Within r2SCAN+D4, AsPS2Br4 [P1] is found to have a mass density of 3.07 g/cm3 and an energy relative to the most stable decomposition products of 175 meV atom⁻¹.
barium hexafluorohafnate [Pmma] was studied in r2SCAN+rVV10, where its mass density equals 6.70 g/cm3 and its cohesive energy Ec equals 5.90 eV/atom.
Experiment gives CaMg2As2 (P-3m1) a density of 3.4 g/cm³ (Al2CaSi2 type, X-ray density). Within r2SCAN+rVV10, CaMg2As2 [P-3m1] is found to have a mass density of 3.43 g/cm3, an energy relative to the most stable decomposition products of -112 meV atom⁻¹ and a cohesive energy Ec of 3.53 eV/atom.
Within r²SCAN, melilite-type Be2LiNa2F7 is found to have a mass density of 2.49 g/cm3, an energy relative to the most stable decomposition products of 4 meV atom⁻¹ and a cohesive energy Ec of 4.77 eV/atom.
Tl2Ag3CsP2 [R-3m] was studied in r2SCAN+rVV10, where its mass density equals 7.49 g/cm3, its energy relative to the most stable decomposition products equals 117 meV atom⁻¹ and its cohesive energy Ec equals 2.86 eV/atom.
Within r2SCAN+D4, Ge2TeSe [R3m] is found to have a mass density of 5.72 g/cm3 and an energy relative to the most stable decomposition products of 46 meV atom⁻¹.
Within r2SCAN+rVV10, half-Heusler copper manganese antimonide is found to have a mass density of 7.18 g/cm3, an energy relative to the most stable decomposition products of 39 meV atom⁻¹, a cohesive energy Ec of 3.58 eV/atom and a DOS at EF of 0.07 per eV per atom.
Within r²SCAN, PbIn2Rh3 [P6/mmm] is found to have a mass density of 10.30 g/cm3, an energy relative to the most stable decomposition products of 64 meV atom⁻¹ and a DOS at EF of 0.42 per eV per atom.
In experiments on Ag2S (acanthite, P21/c), the density is 7.2 g/cm³. Within r2SCAN+D4, Ag2S [P4/nmm] is found to have a mass density of 6.30 g/cm3.
Within PBE, Rh4YSi2 [P42/mnm] is found to have a mass density of 8.44 g/cm3, an energy relative to the most stable decomposition products of 65 meV atom⁻¹, a cohesive energy Ec of 6.06 eV/atom and a DOS at EF of 0.51 per eV per atom.
Within r²SCAN, KAu3C4N4 [R-3m] is found to have a mass density of 5.05 g/cm3, an energy relative to the most stable decomposition products of 256 meV atom⁻¹ and a cohesive energy Ec of 4.93 eV/atom.
Within r2SCAN+rVV10, La2IrBr2 [P-3m1] is found to have a mass density of 6.76 g/cm3, an energy relative to the most stable decomposition products of 78 meV atom⁻¹, a cohesive energy Ec of 5.36 eV/atom and a DOS at EF of 0.62 per eV per atom.
Within r²SCAN, Na2Os2O9 [R-3] is found to have a mass density of 4.89 g/cm3 and a cohesive energy Ec of 4.55 eV/atom.
Within r2SCAN+rVV10, Zn2(OH)4·5H2O [C2] is found to have a mass density of 2.40 g/cm3, an energy relative to the most stable decomposition products of 37 meV atom⁻¹ and a cohesive energy Ec of 3.59 eV/atom.
ZrWO5 [Cmcm] was studied in PBE, where its mass density equals 4.18 g/cm3, its energy relative to the most stable decomposition products equals -10 meV atom⁻¹ and its cohesive energy Ec equals 7.03 eV/atom.
Within r²SCAN, AgAsF6 [Fm-3m] is found to have a mass density of 3.40 g/cm3, an energy relative to the most stable decomposition products of 19 meV atom⁻¹ and a cohesive energy Ec of 3.43 eV/atom.
Pt2WTa4Ge [I4/mcm] was studied in r²SCAN, where its mass density equals 17.14 g/cm3, its energy relative to the most stable decomposition products equals 126 meV atom⁻¹, its cohesive energy Ec equals 7.25 eV/atom and its DOS at EF equals 0.75 per eV per atom.
Within r²SCAN, Mo3KTe3 [P63/m] is found to have a mass density of 6.15 g/cm3, an energy relative to the most stable decomposition products of -68 meV atom⁻¹ and a cohesive energy Ec of 4.09 eV/atom.
Ru2Rb3Br9 [R3m] was studied in r²SCAN, where its mass density equals 4.48 g/cm3, its energy relative to the most stable decomposition products equals 14 meV atom⁻¹ and its cohesive energy Ec equals 3.04 eV/atom.
Within r²SCAN, Li5Ga2 [C2/m] is found to have a mass density of 2.62 g/cm3, an energy relative to the most stable decomposition products of 1 meV atom⁻¹, a cohesive energy Ec of 2.21 eV/atom and a DOS at EF of 0.18 per eV per atom.
Within r2SCAN+U, CrAgF6 [R-3] is found to have a mass density of 4.58 g/cm3 and an energy relative to the most stable decomposition products of 19 meV atom⁻¹.
Within PBE, ZnCuGd [Imm2] is found to have a mass density of 8.15 g/cm3, an energy relative to the most stable decomposition products of 8 meV atom⁻¹, a cohesive energy Ec of 3.09 eV/atom and a DOS at EF of 0.67 per eV per atom.
TiFeCs2O4 [I-4] was studied in r2SCAN+U, where its mass density equals 4.64 g/cm3.
Within r²SCAN, KPtBi [P213] is found to have a mass density of 7.62 g/cm3, a cohesive energy Ec of 3.31 eV/atom and a DOS at EF of 0.22 per eV per atom.